DFT results

Ag$_3$CrS$_4$ (space group I$\bar{4}$2m, No. 121)
functional: r2SCAN meta-GGA
formation energy: -0.30 eV per atom

Ag4InF8 (space group R-3m)
functional: r2SCAN meta-GGA
plasma frequency: 0.75 eV
root mean square (RMS) electron velocity on the Fermi surface: 0.86 ×10⁵ m/s
product of resistivity and mean free path: 84.8 ×10⁻¹⁶ Ω m²
minimum plasma frequency: 0.09 eV
max. plasma freq.: 0.91 eV
product of bulk resistivity and mean free path (ρ$_{0λ}$) along the optimal axis: 57.0 ×10⁻¹⁶ Ω m²